Q: What does DFT-LDA give for orthorhombic Ge3 O4 Zn1 [#25] (remark: doubtful: it includes the strain energy of another functional's geometry)?
A: The energy of formation is -1.32 eV/atom.

Q: What does TM give for tetragonal Na1 Rb5 S2 Te1 [#123]?
A: The energy of formation is -0.97 eV/atom.

Q: What does HSE06 hybrid DFT give for rhombohedral Al1 In1 S3 [#155] (remark: doubtful: it includes the strain energy of another functional's geometry)?
A: The energy of formation is -0.85 eV/atom.

Q: What does HSE06 hybrid DFT give for hexagonal B4 Mo1 V1 [#191] (remark: doubtful: it includes the strain energy of another functional's geometry)?
A: The energy of formation is -0.54 eV/atom.

Q: What does SevenNet-0 (machine-learned potential) give for Ba4Sr2ZrO8 [I4/mmm]?
A: The energy of formation is -2.78 eV/atom.

Q: What does PET-MAD-S 1.6 (machine-learned potential) give for cubic Ti1 W1 [#227]?
A: The energy of formation is -0.09 eV/atom.

Q: What does DFT (PBEsol) give for tetragonal Ni1 Rh2 W1 [#139]?
A: The energy of formation is -0.21 eV/atom.

Task: estimate the MACE-MPA-0+D3(BJ) (machine-learned potential) result for Li2SnGeBr6 [R3].
Answer: energy of formation -1.28 eV/atom

Q: What does r2SCAN+D4 give for hexagonal Al1 Cu6 In1 [#187]?
A: The energy of formation is -0.08 eV/atom.

Q: What does MACE-MPA-0 (machine-learned potential) give for tetragonal Co1 Ge2 [#140]?
A: The energy of formation is -0.11 eV/atom.

Task: estimate the rev-vdW-DF2 result for Cd2Hg2ZnSe5 [Cm] (remark: doubtful: it includes the strain energy of another functional's geometry).
Answer: energy of formation -0.40 eV/atom

Task: estimate the r2SCAN meta-GGA result for LiAgIn2Te4 [I-4].
Answer: energy of formation -0.58 eV/atom

Q: What does DFT-LDA give for tetragonal Al1 As1 In2 P2 [#119]?
A: The energy of formation is -0.32 eV/atom.

Q: What does GAM give for LaRu3B2 [P6/mmm]?
A: The energy of formation is -0.35 eV/atom.

Q: What does PET-OMat-S (machine-learned potential) give for rhombohedral Ba1 Ir1 [#166]?
A: The energy of formation is -0.22 eV/atom.

Q: What does HSE06 hybrid DFT give for cubic Ag1 As1 Pt1 [#216]?
A: The energy of formation is 0.01 eV/atom.

Task: estimate the HSE06+D3(BJ) result for orthorhombic As1 C1 Li1 O1 [#63].
Answer: energy of formation -0.41 eV/atom

Task: estimate the HSE06 hybrid DFT result for Mn5Hg2S6Se [Imm2] (remark: not the ground state).
Answer: energy of formation -0.88 eV/atom

Task: estimate the DFT (PBEsol) result for Pb5S3Se2 [Immm].
Answer: energy of formation -0.55 eV/atom

Q: What does HSE06 hybrid DFT give for RbCdIrI3BrCl2 [P1]?
A: The energy of formation is -0.97 eV/atom.

Q: What does r2SCAN+D3(BJ)-ATM give for PTaO4 [Cm]?
A: The energy of formation is -2.25 eV/atom.

Task: estimate the HSE06 hybrid DFT result for orthorhombic Co2 Cu1 Y2 [#71] (remark: doubtful: the cell isn't fully relaxed).
Answer: energy of formation -0.09 eV/atom

Task: estimate the vdW-DF2 result for orthorhombic Ga1 O4 Ta1 [#65].
Answer: energy of formation -2.69 eV/atom

Q: What does DFT (PBEsol) give for In2SnS5 [P1]?
A: The energy of formation is -0.40 eV/atom.

Task: estimate the DFT-LDA result for KRbAsOF5 [Imm2].
Answer: energy of formation -2.48 eV/atom

Q: What does SevenNet-0 (machine-learned potential) give for monoclinic Ag1 Al4 Co4 Ru1 [#10]?
A: The energy of formation is -0.13 eV/atom.

Q: What does DFT (PBEsol) give for Rh4As4Se3S [Cm]?
A: The energy of formation is -0.60 eV/atom.

Task: estimate the MACE-MPA-0 (machine-learned potential) result for monoclinic B3 In1 P4 [#8].
Answer: energy of formation -0.04 eV/atom

Task: estimate the DFT-LDA result for rhombohedral Au1 H3 Sr1 [#160] (remark: doubtful: it relaxed to a cell whose proportions differ from the given one's by over 8%).
Answer: energy of formation -0.45 eV/atom

Q: What does DFT-LDA give for VTaP2 [Pmc21]?
A: The energy of formation is -0.89 eV/atom.

Q: What does rSCAN give for rhombohedral Cd2 Ni3 Si1 [#166] (remark: doubtful: it includes the strain energy of another functional's geometry)?
A: The energy of formation is -0.21 eV/atom.

Task: estimate the DFT (PBEsol) result for tetragonal Al3 Ba1 Zn1 [#107].
Answer: energy of formation -0.27 eV/atom